First-principles data

[r²SCAN] NbMo in Cmmm: density of states within about 0.2 eV of the Fermi level = 0.572 states/eV per atom, mean Fermi velocity = 8.260 10⁵ m/s